DFT results

TlCu7S4 [P4/n, no. 85] by DFT-r2SCAN => CBM effective mass 0.38 m0
Cs4PrAc3S8 [R-3m, no. 166] by r2SCAN+rVV10 => CBM effective mass 0.61 m0
ordered Cs0.5K0.5CaSb [P4mm, no. 99] by r2SCAN+rVV10 => CBM effective mass 0.70 m0
BaMgSbF7 [P21/c, no. 14] by DFT-r2SCAN => CBM effective mass 2.30 m0
K2Cu2HgBr6 [C2/m] by r2SCAN+rVV10 => CBM effective mass 0.42 m0
K2RaAm2O7 [I4/mmm, no. 139] by DFT-r2SCAN => CBM effective mass 3.90 m0
Li6BiSb [R-3m] by DFT-r2SCAN => CBM effective mass 0.35 m0
Li2CrO2F [P-3m1, no. 164] by r2SCAN+U => CBM effective mass 4.40 m0
Cs2Pb2Cl5F [Amm2, no. 38] by r2SCAN+rVV10 => CBM effective mass 0.44 m0
C9H5AsS2 [P21/c, no. 14] by r2SCAN+rVV10 => CBM effective mass 2.60 m0
K2BaThO4 [P2/m, no. 10] by DFT-r2SCAN => CBM effective mass 0.60 m0
HoPaN2Se [I4mm] by DFT-r2SCAN => CBM effective mass 1.60 m0
C2H6KO6P [P21/c, no. 14] by r2SCAN+rVV10 => CBM effective mass 17.00 m0
RhICl2 [C2/m, no. 12] by r2SCAN+rVV10 => CBM effective mass 1.80 m0
Rb4Sm3BiS8 [R-3m, no. 166] by r2SCAN+rVV10 => CBM effective mass 0.67 m0
LiGa3I4 [I4/mmm, no. 139] by r2SCAN+rVV10 => CBM effective mass 0.31 m0